DFT results

With LAK, we obtain for Nb in place of Hf in a stack of (010) monoclinic HfO2 between (001) TiN electrodes (in m-HfO2, 3.1 Å from the outermost atomic plane of the electrode at interface 1, coordinated by 7 O, 9.4×10¹³ cm⁻²) (remark: one site in one model; includes another atom's leaving its site; includes a wider rearrangement of the stack; not checked against measurements) a formation energy at the electrode's Fermi level (against bcc Nb and hcp Hf) of 2.72 eV.

With ωB97M-V//r2SCAN+rVV10, we obtain for the reaction HfI2* + 2 F* → Hf vacancy + HfF2I2(g) at a top Hf atom (originally bonded to 5 F and 1 O) on amorphous HfO2 surface with an F coverage of 6.7 nm⁻² (A = 1.19 nm² per surface cell) (remark: not checked against measurements; a state may be metastable; one patch of a glass that a learned potential made; the surface is metastable, as it has a lower form) an energy required for desorption of the etch product of 4.53 eV.

With r2SCAN-D4//ωB97X-D3(BJ), we obtain for gaseous RhCp(NCMe) (name: (acetonitrile)(cyclopentadienyl)rhodium) (remark: the singlet is spin-contaminated, so the true gap is probably about twice this) a relative electronic energy of the singlet (triplet = 0) of 0.19 eV.

With scalar-relativistic MP2, we obtain for the isolated neutral Li–Mo diatomic system (lowest-lying state found, measured from the free-atom dissociation limit) (remark: not checked against measurements; less sure, as one determinant describes the pair poorly) an interatomic potential energy U(r) at r = 1.6 Å of 3.531 eV, an interatomic potential energy U(r) at r = 1.8 Å of 1.657 eV, an interatomic potential energy U(r) at r = 2 Å of 0.550 eV, an interatomic potential energy U(r) at r = 2.2 Å of -0.093 eV and an interatomic potential energy U(r) at r = 2.4 Å of -0.435 eV.

Calculations on a native Al interstitial in Al2Cu (I4/mcm) with GGA-PBEsol (remark: the same calculation in r2SCAN missed its lab check on diffusion in compounds; its lowest form is Al on Cu's site plus Cu interstitial) yield a migration barrier perpendicular to the c axis of 0.82 eV, an activation energy for diffusion in the basal plane (formation + migration), stoichiometric crystal at 300 °C of 2.37 eV, an Em (⊥ c) from the lowest metastable minimum on the path of 0.17 eV, an activation energy for migration along [001] of 1.07 eV, a defect formation energy plus migration barrier along the c axis, stoichiometric crystal at 300 °C of 2.62 eV and a diffusion barrier along [001] with the lowest metastable state along the pathway as the energy zero of 0.42 eV.

With harmonic transition-state theory on RPBE//rev-vdW-DF2, we obtain for the reaction Al(N(CH3)2)Cl2* → Al(N(CH3)2)Cl* + Cl* on Al/Ni-terminated NiAl(110) a log10(kf/s⁻¹) at 200 °C of 8.8, a log10(kf/s⁻¹) at 300 °C of 9.6, a log10(kf/s⁻¹) at 400 °C of 10.1, a log10 of the reverse reaction rate per site in s⁻¹ at unit coverages and 300 °C of 12.3 and a base-10 logarithm of the reactive sticking coefficient at 300 °C of -1.2.

Calculations on a vacant Si site near the boundary between HfO2 and a Si(001) substrate (0.3 Å into the Si from interface 1, the upper (001) face of Si against HfO2, at a site bonded to 2 O + 2 Si) with r²SCAN (remark: one site in one model; includes a wider rearrangement of the stack; not converged with the cell's size; the same calculation in HSE06 missed its lab check) yield an effective electron correlation energy, U_eff, of the defect in charge state -1 of -0.50 eV and an effective electron correlation energy, U_eff, of the defect in charge state -2 of 0.62 eV.

Calculations on the aqueous cleavage of the Si-N bond of Si(NH2)3-N(SiH3)2 (a cluster model of silicon nitride) by HF (3 further explicit waters, etchant at 1 mol/L, associative path) with DLPNO-CCSD(T)/CBS//B3LYP-D4 plus ωB97M-V/SMD solvation (remark: this method missed its lab check) yield a reactant-complex free energy at 25 °C, referenced to the free reactants of 12.9 kJ/mol, a free energy of the Si–F bond-forming transition state TS1 relative to the isolated reactants at 25 °C of 19.2 kJ/mol, a Gibbs energy change from the separated reactants to the first intermediate (adduct) at 25 °C of -33.5 kJ/mol, a Gibbs energy ΔG at 25 °C of transition state 2 (2 hydrogen transfers) referenced to infinitely separated reactants of 13.4 kJ/mol, a relative Gibbs energy of the adduct INT2 (25 °C, separated reactants as zero) of 4.8 kJ/mol and a G_rel of the 3rd TS (Si-O bond-forming step, T = 25 °C, zero at separated reactants) of 32.4 kJ/mol.